a shorted capacitor of wurtzite Al0.67Sc0.33N (0001) between Ti-ended TiN(111) electrodes (8 cation planes thick, ordered alloy with zigzag chains of the rarer cation, rock-salt TiN strained to fit the film, single domain, with Y in place of all the outermost cations at its top interface, polarized away from the top interface) was studied in LDA on r2SCAN+rVV10 geometries (remark: not checked against measurements; the electrode is strained by up to 5.6%; carriers spilled into the film in r2SCAN+rVV10, so barriers and fields reflect a pinned band edge, not the interface), where its top-contact Schottky barrier for electrons minus that of the stoichiometric contact equals -1.26 eV.
(001)-oriented polar orthorhombic Hf<sub>0.5</sub>Zr<sub>0.5</sub>O<sub>2</sub> (space group Pca2_1) between short-circuited (110)-oriented molybdenum electrodes (8 cation planes thick, ordered alloy, bcc Mo strained to fit the film, abrupt single-domain model, polarization counted from cubic fluorite, with 1/2 O added and 1/2 H added for each outermost cation at its top interface, polarized toward the top interface) was studied in r2SCAN+rVV10 (remark: not checked against measurements), where its top-contact Schottky barrier for electrons minus that of the stoichiometric contact equals 0.03 eV.
Within PBEsol on r2SCAN+rVV10 geometries, a shorted Hf<sub>0.5</sub>Zr<sub>0.5</sub>O<sub>2</sub>-based FeCAP (Pca21 phase, (001) orientation) with CoSi<sub>2</sub>(001) electrodes terminated by silicon (8 cation planes thick, ordered alloy, fluorite-type CoSi2 strained to fit the film, abrupt single-domain model, polarization counted from cubic fluorite, with 1 O removed for each outermost cation at its top interface, polarized away from the top interface) (remark: not checked against measurements; the electrode is strained by up to 5.1%) is found to have a top-contact Schottky barrier for electrons minus that of the stoichiometric contact of -0.04 eV.
Within TASK on r2SCAN+rVV10 geometries, the W(110)/w-Al<sub>0.67</sub>Sc<sub>0.33</sub>N(0001)/W(110) capacitor in short circuit (8 cation planes thick, ordered alloy with zigzag chains of the rarer cation, bcc W strained to fit the film, abrupt single-domain model, with 1/3 N added for each outermost cation at its top interface, polarized away from the top interface) (remark: not checked against measurements) is found to have a top-contact Schottky barrier for electrons minus that of the stoichiometric contact of 0.32 eV.